crystal, symmetry, method, result
Ba₂Pt₄SnAs₃, P4̄m2, DFT (r2SCAN), states at Fermi level with spin-orbit coupling 0.56 per eV per atom
AgSbTeSe, P4/mmm, r²SCAN+rVV10, states at Fermi level with spin-orbit coupling 0.27 per eV per atom
LiHoSn, P6₃mc, DFT (r2SCAN), states at Fermi level with spin-orbit coupling 0.18 per eV per atom
BaIrPd₂Ga₄, R3̄m, DFT (r2SCAN), states at Fermi level with spin-orbit coupling 0.45 per eV per atom
Ca₂Pd₂Au₁₅, R3̄m, DFT (r2SCAN), states at Fermi level with spin-orbit coupling 0.30 per eV per atom
V5MoSb2, P-4m2, DFT (r2SCAN), states at Fermi level with spin-orbit coupling 0.49 per eV per atom
Au4Sb, Imma, DFT (r2SCAN), states at Fermi level with spin-orbit coupling 0.31 per eV per atom
MgZr₄Ir₅, P4/mmm, DFT (r2SCAN), states at Fermi level with spin-orbit coupling 0.56 per eV per atom; cohesive energy with spin-orbit coupling 6.42 eV/atom
ScHf3Ni4, Pm, DFT (r2SCAN), states at Fermi level with spin-orbit coupling 0.67 per eV per atom; cohesive energy with spin-orbit coupling 5.53 eV/atom
Ca₂Pt₃AgSn₄, P4̄m2, DFT (r2SCAN), states at Fermi level with spin-orbit coupling 0.40 per eV per atom
Ba₂EuNpO₆, P2₁/c, DFT (r2SCAN), states at Fermi level with spin-orbit coupling 0.97 per eV per atom
Ba₃Au₂Bi₄, C2/m, r²SCAN+rVV10, states at Fermi level with spin-orbit coupling 0.34 per eV per atom
ZrNbW4, F-43m, DFT (r2SCAN), states at Fermi level with spin-orbit coupling 0.47 per eV per atom; cohesive energy with spin-orbit coupling 7.08 eV/atom
PbMo₆Se₈, R3̄, DFT (r2SCAN), states at Fermi level with spin-orbit coupling 0.44 per eV per atom
Hf₂Co₂In, Immm, DFT (r2SCAN), states at Fermi level with spin-orbit coupling 0.55 per eV per atom
La₃IrGa, P1̄, DFT (r2SCAN), states at Fermi level with spin-orbit coupling 0.73 per eV per atom
La2Ir3Sn, R-3m, DFT (r2SCAN), states at Fermi level with spin-orbit coupling 0.74 per eV per atom
Hf₄Co₂Ga₅, P2/m, DFT (r2SCAN), states at Fermi level with spin-orbit coupling 0.41 per eV per atom
La₂Pt₅Zn₅, Pmmm, DFT (r2SCAN), states at Fermi level with spin-orbit coupling 0.42 per eV per atom; cohesive energy with spin-orbit coupling 4.19 eV/atom
CaPt₄Tl, F4̄3m, DFT (r2SCAN), states at Fermi level with spin-orbit coupling 0.32 per eV per atom
Sc₃NiRh₂Sn₃, P6̄2m, DFT (r2SCAN), states at Fermi level with spin-orbit coupling 0.27 per eV per atom
CaAu₁₁Ge, C2/m, DFT (r2SCAN), states at Fermi level with spin-orbit coupling 0.30 per eV per atom
Sc6Rh5Sn, Immm, DFT (r2SCAN), states at Fermi level with spin-orbit coupling 0.40 per eV per atom
GeAsTe₂, Pmmm, r²SCAN+rVV10, states at Fermi level with spin-orbit coupling 0.49 per eV per atom
VW₆Mo, P4/mmm, DFT (r2SCAN), states at Fermi level with spin-orbit coupling 0.36 per eV per atom
Ta₂PtAl, Immm, DFT (r2SCAN), states at Fermi level with spin-orbit coupling 0.57 per eV per atom; cohesive energy with spin-orbit coupling 6.49 eV/atom
RhIr₂Al₄, R3̄m, DFT (r2SCAN), states at Fermi level with spin-orbit coupling 0.42 per eV per atom; cohesive energy with spin-orbit coupling 5.59 eV/atom
BaBi₃, Cmcm, r²SCAN+rVV10, states at Fermi level with spin-orbit coupling 0.58 per eV per atom
ordered Pd₃Te₀.₅Se₀.₅, Amm2, DFT (r2SCAN), states at Fermi level with spin-orbit coupling 0.46 per eV per atom
Cu4AuSi, Imma, DFT (r2SCAN), states at Fermi level with spin-orbit coupling 0.30 per eV per atom
Ni₁₂GeSb₃, P4/mmm, DFT (r2SCAN), states at Fermi level with spin-orbit coupling 0.77 per eV per atom
HfMnCo₄, F4̄3m, DFT (r2SCAN), states at Fermi level with spin-orbit coupling 1.04 per eV per atom; cohesive energy with spin-orbit coupling 4.89 eV/atom